Calculations on the (001) surface plane of MgNi$_2$O$_4$ (I4$_1$/a) (outermost layer Mg, subsurface 2 O, from the bulk band edges) with DFT-r2SCAN yield an electron affinity of 4.22 eV.
Calculations on the (001) surface plane of Mg$_5$Se$_4$S (Immm) (outermost layer a half layer of MgSe, subsurface Se, from the bulk band edges) with DFT-HSE06 yield an electron affinity of 2.90 eV.
Calculations on the (101) surface plane of zircon LuVO$_4$ (outermost layer Lu, subsurface 2 O, from the bulk band edges) with DFT-r2SCAN yield an electron affinity of 3.03 eV.
With DFT-HSE06, we obtain for the (010) surface of Gd2Ti2O7 (C2/m) (ending in Gd over 2 O, from the bulk band edges) an electron affinity of 0.78 eV.
With DFT-r2SCAN, we obtain for the (14$\bar{5}$0) surface plane of Y$_3$ScO$_6$ (R$\bar{3}$) (outermost layer O, subsurface Y$_3$O$_5$, from the bulk band edges) an electron affinity of 0.04 eV.
Calculations on the (102) surface plane of chalcopyrite ZnSiN$_2$ (outermost layer N, subsurface Zn$_2$Si$_2$N$_2$, from the bulk band edges) with DFT-HSE06 yield an electron affinity of 2.58 eV.
Calculations on the (10$\bar{1}$2) surface plane of TbAl$_3$Cl$_{12}$ (P3$_1$12) (outermost layer Cl, subsurface Cl and 2 Cl, from the bulk band edges) with DFT-HSE06 (remark: 4f levels left out) yield an electron affinity of 3.20 eV.
Calculations on the (001) surface plane of CuMgZnF$_6$ (P4$_2$nm) (outermost layer CuF$_2$, subsurface MgF$_2$, from the bulk band edges) with DFT-r2SCAN yield an electron affinity of 4.82 eV.